Compound	Space group	Case	Method	Remark	Result
reaction RuCl2(CO)3* → RuCl(CO)3* + Cl* on Al-terminated RuAl(100) precovered with 3.7 C2H5 per nm²	-	1.07 nm² cell	rev-vdW-DF2	this method missed its lab check on clean surfaces' barriers; the layer rearranges into a higher form than its reference, and a lower one may exist	activation energy from the adsorbed reactant 0.58 eV; apparent activation energy relative to the gas-phase reactant -2.91 eV
the gas-phase ligand exchange CrO2Cl2 + SiH3N(CH3)2 → CrO2(N(CH3)2)Cl + SiH3Cl	-	-	transition-state theory with Eckart tunneling on r2SCAN-D4//ωB97X-D3(BJ)	not checked against measurements	log10 of the high-pressure-limit rate constant (cm³ molecule⁻¹ s⁻¹) at 100 °C -20.5; log10 of the high-pressure-limit rate constant (cm³ molecule⁻¹ s⁻¹) at 200 °C -19.6; log10 of the high-pressure-limit rate constant (cm³ molecule⁻¹ s⁻¹) at 300 °C -19.0; log10 of the high-pressure-limit rate constant (cm³ molecule⁻¹ s⁻¹) at 400 °C -18.5
hydrogen-terminated silicon (110) with one Si-H bond per top-layer atom	-	etch step (*Si)SiCl3 → *SiCl + SiCl2(g) (SiCl2 leaving; once the site has reacted with 2 HCl), 1.25 nm² cell	rev-vdW-DF2//r2SCAN+rVV10	not checked against measurements; may include the relief of strain in an etched pit; other bonds change too	ΔE to the adsorbed products, before desorption -0.85 eV
one He atom on free-standing monolayer 1H-MoS2 with a vacancy of one Mo and all its six S neighbours	-	-	r2SCAN+rVV10	r2SCAN+rVV10 missed its lab check on the few such cases measured	E_ads (physisorption, negative = bound) -0.016 eV
Br/ZrN(100) with 2.4 Br atoms nm⁻² adsorbed on the originally clean surface	-	0.84 nm² cell	r2SCAN+rVV10	-	work function Φ 4.62 eV; change in work function from the unmodified surface 2.34 eV
rutile (titanium dioxide)	-	Pd_{Ti}, net spin 0 μB at charge 0 and 1 μB at charge -1	HSE06	depends on the cell's size; such energies were too low in their lab check	vertical emission energy for radiative electron capture at charge state 0 0.61 eV; vertical excitation energy from the defect level to the CBM, initial charge state -1 2.56 eV
beta-Ga2O3	C2/m	Ca on Ga's site next to Zn on Ga's site, charge -1, spin 1/2, on the Ga site with 4 O at a mean 1.84 Å and the Ga site with 6 O at a mean 2.00 Å, about C1 symmetry, nucleus: Ga with 4 O at 1.83 to 1.87 Å, 3.38 Å from the atom with the most spin	HSE06	the isotropic part lacks core polarization	smallest-magnitude principal value of the ⁶⁹Ga hyperfine tensor -15.6 MHz; middle principal value of A(⁶⁹Ga) by magnitude -16.7 MHz; principal value of A(⁶⁹Ga) with the greatest magnitude -17.0 MHz
interstitial H near the interface of amorphous HfO2 on amorphous In2O3	-	3.2 Å into the amorphous In2O3 from interface 1, bonded to 1 O at charge +1, bonded to 1 In at charge -1	HSE06	one site in one model	integrated spin density in charge state 0 1 Bohr magnetons; nearest-neighbor distance of the H atom, to In, charge state 0 1.874 angstrom; intrinsic atomic orbital (IAO) partial charge of H in charge state 0 -0.21 e; largest atomic Hirshfeld spin population, on O, charge state 0 0.59 Bohr magnetons
Co(CO)3(NO) on the Co/Si-terminated (100) surface of CoSi at an initial I coverage of 4.3 atoms nm⁻²	-	1.17 nm² cell	rev-vdW-DF2	the surface itself rearranges; an adsorbed state may be short-lived	shortest O–Co bond length between adsorbate and surface 2.03 angstrom; longest Co-C bond length in the adsorbate 2.23 angstrom; longest C-O bond length in the adsorbate 1.17 angstrom; adsorbate Co–N bond length 1.94 angstrom; adsorbate N–O bond length 1.56 angstrom
a-InGaZnO4 functionalized with OH at 6.9 groups/nm²	-	surface O atom (bonded to 2 Ga, and to Ta of the adsorbate; 1.5 Å below the adsorbate-free surface's top heavy atom) beside the adsorbed product of the step O-Ta(NtBu)(NEt2)2* + H2O → O-Ta(NtBu)(NEt2)(OH)* + HNEt2 (earlier: Ta(NtBu)(NEt2)3 binds at O-H and loses NEt2 as HNEt2), coverage 0.86 per nm²	HSE06 ΔSCF on r2SCAN+rVV10 geometries	its lab check passed, but had no case like this; one small patch, and a learned potential made the glass; the surface is metastable, as it has a lower form; the product may have lower forms	BE(O 1s) relative to E_vac of the surface prior to adsorption (single-line experimental calibration) 535.28 eV; XPS chemical shift of O 1s from the substrate component 0.75 eV
Al2O3 on the cation-terminated (001) face of In0.5Ga0.5As	-	Ga atom (bonded to 2 O at 1.83 to 1.92 Å and 2 As at 2.46 to 2.53 Å; bonded to the added O; 0.6 Å into the In0.5Ga0.5As from the interface) at a Ga dangling bond (backed by two As and one O) with added OH (charge 0; 0.2 Å into the amorphous Al2O3 from the interface) in a stack	r2SCAN ΔSCF on HSE06 geometries	atoms' shifts narrowly missed their lab check; one small model of the interface; the alloy is an ordered stand-in	Ga 2p binding energy minus its average over interior sites of the In0.5Ga0.5As without the defect 0.05 eV
LuCu2	Imma	-	r²SCAN	not checked against measurements	spin-summed Fermi surface area 26.2 Å⁻²; v_F (Fermi-surface average) 6.05 ×10⁵ m/s; electronic density of states at the Fermi energy, N(E_F) 0.513 states/(eV atom)
monoclinic zirconia	-	N_{i}, net spin 0 μB at charge +1 and 1 μB at charge 0, in a metastable form at charge +1	HISS	a lower electronic state was found; one charge is never the lowest (negative U); from an extrapolated curve; such values missed their lab check	E_rel (q = 0, from the q = +1 geometry) 5.23 eV
amorphous In-Ga-O with In:Ga = 1:5	-	Ga atom (neighbours O at 1.84, 1.84, 1.85 and 1.87 Å; nearest metal Ga at 3.06 Å; 4.77 Å from the defect) at an O vacancy with one H 3.1 Å away (charge 0; as a hydroxyl; the missing O was bonded to 1 In and 2 Ga; the metals nearest to the vacant site are Ga at 1.5 Å, Ga at 1.5 Å, Ga at 3.0 Å, In at 3.0 Å and In at 3.4 Å)	HSE06 on r2SCAN geometries	not checked against measurements; a learned potential made the glass; this method's Ga and In couplings were 30 to 70% too small in two measured radicals; the isotropic part lacks core polarization; this form is never the stable one in HSE06	⁶⁹Ga Fermi-contact hyperfine constant 125 MHz; smallest-magnitude principal value of the ⁶⁹Ga hyperfine tensor 122 MHz; ⁶⁹Ga hyperfine tensor eigenvalue of second-largest magnitude 123 MHz; ⁶⁹Ga hyperfine tensor eigenvalue of greatest magnitude 130 MHz
zircon (ZrSiO4)	-	K_{Si}, with the pure elements as reservoirs	rev-vdW-DF2 with HSE06 band edges	not converged with the cell's size; not checked against measurements	formation energy with the Fermi level at midgap 10.32 eV; preferred defect charge q with the electron chemical potential at mid-gap -3 e
interstitially incorporated H close to where an amorphous Al2O3 film meets bixbyite-phase In2O3(001)	-	2.3 Å into the bixbyite In2O3 from interface 1, bonded to 1 O at charge +1, bonded to 2 In at charge -1	HSE06	one site in one model; a metastable level; its depth differs with its charge; this method missed its lab check	thermodynamic charge transition level ε(0/-1) above the valence-band maximum of bixbyite In2O3 1.57 eV; transition level below conduction band of bixbyite In2O3 (0/-1) 1.03 eV; 0/-1 trap level above the valence band edge of amorphous Al2O3 1.72 eV; E_c − E(0/-1), amorphous Al2O3 3.71 eV